{"formula": "TiCo4Ge3", "sg": "I4/mmm", "xc": "BEEF-vdW", "density of states within about 0.2 eV of the Fermi energy [states/eV per atom]": 0.670, "spin polarisation near the Fermi level [%]": -28.56, "largest atomic spin magnetic moment [μB]": 0.921}
{"formula": "C2MoTa", "sg": "No. 187", "case": "+6.75% shear strain between [0001] and [11-20]", "xc": "AM05", "density of states within about 0.2 eV of the Fermi energy [states/eV per atom]": 0.495, "mean carrier speed at the Fermi energy [10⁵ m/s]": 3.825, "E(ε) − E(0) [meV per atom]": 26.45, "σ_shear [GPa]": 11.28}
{"formula": "MoOsTa2", "sg": "No. 225", "xc": "AM05", "density of states within about 0.2 eV of the Fermi energy [states/eV per atom]": 0.266, "mean carrier speed at the Fermi energy [10⁵ m/s]": 5.001}
{"formula": "HgGa4P4Te", "sg": "R3m", "xc": "AM05", "density of states within about 0.2 eV of the Fermi energy [states/eV per atom]": 0.073}
{"formula": "Co4InU", "sg": "No. 216", "xc": "DFT (PBEsol)", "density of states within about 0.2 eV of the Fermi energy [states/eV per atom]": 1.313, "spin polarisation near the Fermi level [%]": -37.35}
{"formula": "CdPt6Sc", "sg": "No. 123", "xc": "optB88-vdW", "density of states within about 0.2 eV of the Fermi energy [states/eV per atom]": 0.850}
{"formula": "1T-NbTe2", "case": "-2.4% uniaxial strain along [11-20]", "xc": "r²SCAN+D3(BJ)", "density of states within about 0.2 eV of the Fermi energy [states/eV per atom]": 0.619, "mean carrier speed at the Fermi energy [10⁵ m/s]": 4.676, "E(ε) − E(0) [meV per atom]": 4.684, "stress along the uniaxial loading direction (positive for tension) [GPa]": -2.393}
{"formula": "CuGeLa", "sg": "No. 187", "case": "+1.5% biaxial strain in the (0001) plane", "xc": "HSE06 hybrid DFT", "density of states within about 0.2 eV of the Fermi energy [states/eV per atom]": 0.400, "mean carrier speed at the Fermi energy [10⁵ m/s]": 2.839, "E(ε) − E(0) [meV per atom]": 5.629, "average of the two in-plane principal stresses (tension taken as positive) [GPa]": 2.657}
{"formula": "Pt5SbSn", "sg": "No. 123", "case": "at 3 GPa", "xc": "BLYP", "density of states within about 0.2 eV of the Fermi energy [states/eV per atom]": 0.425}
{"formula": "ordered Mg0.625Zn0.375", "sg": "No. 65", "xc": "optPBE-vdW", "density of states within about 0.2 eV of the Fermi energy [states/eV per atom]": 0.366}
{"formula": "Sn2Te3", "sg": "No. 166", "case": "+1.2% biaxial strain in the (0001) plane", "xc": "TM", "density of states within about 0.2 eV of the Fermi energy [states/eV per atom]": 0.531}
{"formula": "PbTa5", "sg": "No. 65", "xc": "AM05", "density of states within about 0.2 eV of the Fermi energy [states/eV per atom]": 0.723}
{"formula": "AlCo3Ti2", "sg": "No. 123", "xc": "DFT-LDA", "density of states within about 0.2 eV of the Fermi energy [states/eV per atom]": 1.083, "spin polarisation near the Fermi level [%]": 8.55, "largest atomic spin magnetic moment [μB]": 0.560}
{"formula": "Mo2Se6Ti", "sg": "No. 156", "xc": "HSE06+D3(BJ)", "density of states within about 0.2 eV of the Fermi energy [states/eV per atom]": 0.078}
{"formula": "Ti2TaAl3", "sg": "Cmmm", "case": "-2.4% uniaxial strain along [100]", "xc": "DFT-LDA", "density of states within about 0.2 eV of the Fermi energy [states/eV per atom]": 0.703}
{"formula": "PuRh3", "sg": "No. 221", "case": "+3% biaxial strain in the (110) plane, other dimensions held", "xc": "r2SCAN meta-GGA", "density of states within about 0.2 eV of the Fermi energy [states/eV per atom]": 2.708, "mean carrier speed at the Fermi energy [10⁵ m/s]": 1.614, "E(ε) − E(0) [meV per atom]": 38.95, "average of the two in-plane principal stresses (tension taken as positive) [GPa]": 12.12}
{"formula": "Ni4PtRh5", "sg": "No. 156", "case": "-1.2% uniaxial strain along [0001]", "xc": "HSE06 hybrid DFT", "remark": "doubtful: the cells may be in different spin or electronic states, so their differences needn't come from the stated change", "density of states within about 0.2 eV of the Fermi energy [states/eV per atom]": 0.474, "spin polarisation near the Fermi level [%]": 6.84, "largest atomic spin magnetic moment [μB]": 1.258, "E(ε) − E(0) [meV per atom]": 0.494}
{"formula": "Ag8Ge", "sg": "No. 139", "xc": "mBEEF", "density of states within about 0.2 eV of the Fermi energy [states/eV per atom]": 0.228}
{"formula": "Au5Ag4Sn", "sg": "P3m1", "xc": "HSE06 hybrid DFT", "density of states within about 0.2 eV of the Fermi energy [states/eV per atom]": 0.232}
{"formula": "NiSbSn", "sg": "No. 166", "case": "-1.5% biaxial strain in the (0001) plane", "xc": "rSCAN", "density of states within about 0.2 eV of the Fermi energy [states/eV per atom]": 0.505}
{"formula": "AlFe5Mn2", "sg": "No. 139", "xc": "LDA (VWN)", "density of states within about 0.2 eV of the Fermi energy [states/eV per atom]": 1.263, "spin polarisation near the Fermi level [%]": 50.48, "largest atomic spin magnetic moment [μB]": 2.400}
{"formula": "CuRuW", "sg": "No. 107", "xc": "AM05", "density of states within about 0.2 eV of the Fermi energy [states/eV per atom]": 0.940, "mean carrier speed at the Fermi energy [10⁵ m/s]": 2.123}
{"formula": "rock-salt HgSe", "sg": "Fm-3m", "case": "at 1.5 GPa", "xc": "DFT (PBEsol)", "density of states within about 0.2 eV of the Fermi energy [states/eV per atom]": 0.489, "mean carrier speed at the Fermi energy [10⁵ m/s]": 7.005}
{"formula": "ordered Hg0.6Zn0.4Te", "sg": "No. 166", "xc": "DFT (PBEsol)", "remark": "doubtful: the k-mesh, or the interpolation on it, may be too coarse", "density of states within about 0.2 eV of the Fermi energy [states/eV per atom]": 0.534}
{"formula": "EuLaMg2", "sg": "No. 225", "xc": "DFT (PBEsol)", "density of states within about 0.2 eV of the Fermi energy [states/eV per atom]": 1.588, "mean carrier speed at the Fermi energy [10⁵ m/s]": 2.057, "spin polarisation near the Fermi level [%]": 35.89, "largest atomic spin magnetic moment [μB]": 6.605}
{"formula": "Hg2MgTe3", "sg": "No. 164", "xc": "DFT (PBEsol)", "density of states within about 0.2 eV of the Fermi energy [states/eV per atom]": 0.520}
{"formula": "P2Te3", "sg": "C2/m", "xc": "DFT-LDA", "density of states within about 0.2 eV of the Fermi energy [states/eV per atom]": 0.106, "Hill shear modulus [GPa]": 26.04, "E_Hill [GPa]": 65.77, "Poisson's ratio (Hill)": 0.263}
{"formula": "Al2CoCu", "sg": "No. 139", "case": "-2% uniaxial strain along [110]", "xc": "r2SCAN meta-GGA", "density of states within about 0.2 eV of the Fermi energy [states/eV per atom]": 0.464, "E(ε) − E(0) [meV per atom]": 2.314, "stress along the uniaxial loading direction (positive for tension) [GPa]": -2.897}
{"formula": "Ag2CuK2PdS4", "sg": "No. 8", "xc": "BEEF-vdW", "remark": "doubtful: the cell's symmetry or starting geometry may have kept it from a lower structure", "density of states within about 0.2 eV of the Fermi energy [states/eV per atom]": 0.290}
{"formula": "V", "sg": "No. 194", "xc": "DFT (PBEsol)", "density of states within about 0.2 eV of the Fermi energy [states/eV per atom]": 1.590, "mean carrier speed at the Fermi energy [10⁵ m/s]": 2.544}
{"formula": "Ag2Al", "sg": "No. 63", "xc": "OFR2", "density of states within about 0.2 eV of the Fermi energy [states/eV per atom]": 0.272}
{"formula": "layered perovskite O4RuSr2", "sg": "No. 139", "case": "at 5 GPa", "xc": "MS1", "density of states within about 0.2 eV of the Fermi energy [states/eV per atom]": 0.475}